Q: What does r2SCAN on HSE06 geometries give for a pair made of a Ga dopant on an Al site and an Al-site vacancy in AlN (charge -2, spin 1/2, about Cs symmetry, nucleus: N with 4 Al at 1.89 to 1.90 Å, 2.89 Å from the atom with the most spin, mean of 2 alike)?
A: The ¹⁴N quadrupole coupling constant e²qQ/h is -0.07 MHz and the atomic spin population (Voronoi partitioning) is 0.037 electrons.

Q: What does r2SCAN on HSE06 geometries give for a pair made of a Mn dopant on a Ga site and a Ga-site vacancy in GaN (charge +2, spin 5/2, about Cs symmetry, nucleus: N with 3 Ga at 1.93 to 1.94 Å, 5.13 Å from the atom with the most spin) (remark: a state with opposed spins is lower; the ground state is unsure)?
A: The ¹⁴N quadrupole coupling constant e²qQ/h is 4.22 MHz and the atomic spin population (Voronoi partitioning) is 0.851 electrons.

Task: estimate the r2SCAN on HSE06 geometries result for a vacancy of B next to interstitial H in BN in F-43m (charge +1, spin 3/2, about C3v symmetry, nucleus: N with 4 B at 1.56 to 1.57 Å, 2.41 Å from the atom with the most spin, mean of 6 alike) (remark: a state with opposed spins is lower; not HSE06's ground state).
Answer: ¹⁴N quadrupole coupling constant e²qQ/h 0.37 MHz and atomic spin population (Voronoi partitioning) 0.054 electrons